Calculated properties

[r2SCAN] Cu2GdSi2 [I4/mmm] (remark: metallic, and in good metals electrons carry most of the heat): bulk over shear modulus = 1.53, longitudinal sound speed = 5.66 km/s, transverse sound speed = 3.35 km/s, mean sound speed = 3.71 km/s, Debye temperature = 440 K, minimum lattice thermal conductivity = 1.1 W/(m K)
[r2SCAN] samarium orthovanadate [I4_1/a]: field gradient Vzz (V) = 4.44 ×10²¹ V/m², field gradient's asymmetry (V) = 0.00, quadrupole coupling size (V) = 5.58 MHz, highest NQR line (V) = 1.20 MHz, field gradient Vzz (O) = 2.95 ×10²¹ V/m², field gradient's asymmetry (O) = 0.57
[r2SCAN+rVV10] BaCsNbS4 [P2_1/m]: mean electron mass = 1.80 electron masses
[r2SCAN+U] Nb2O8Pu [C2/m]: field gradient Vzz (Nb) = -6.81 ×10²¹ V/m², field gradient's asymmetry (Nb) = 0.96, quadrupole coupling size (Nb) = 52.7 MHz, highest NQR line (Nb) = 8.10 MHz